crystal; space group; theory; theoretical hydrostatic deformation potential of the lowest direct gap (dE/d ln V) [eV]; inverse volume compressibility [GPa]
lead orthoarsenate (Pb3(AsO4)2); No. 14; DFT (r2SCAN); -1.21; 45.7
Ba2Ag2SbP; No. 187; r2SCAN+rVV10; -3.23; 49.1
Ba2LaAlTe5; No. 36; r2SCAN+rVV10; 1.65; 30.5
Fr2NaCoH6; No. 164; DFT (r2SCAN); -4.77; 13.2